Calculated properties

| Compound | Symmetry | Functional | Result |
|---|---|---|---|
| Nb5MoSb2 | P-4m2, No. 115 | r2SCAN meta-GGA | states at Fermi level with spin-orbit coupling 0.38 per eV per atom |
| W4B3 | C2/m, No. 12 | r2SCAN meta-GGA | states at Fermi level with spin-orbit coupling 0.44 per eV per atom; cohesive energy with spin-orbit coupling 7.20 eV/atom |
| PtO(PO4) | C2/c, No. 15 | r2SCAN meta-GGA | states at Fermi level with spin-orbit coupling 0.12 per eV per atom; cohesive energy with spin-orbit coupling 4.56 eV/atom |
| Hf2Fe5SiB2 | P4/mbm, No. 127 | r2SCAN meta-GGA | states at Fermi level with spin-orbit coupling 0.43 per eV per atom; cohesive energy with spin-orbit coupling 5.56 eV/atom |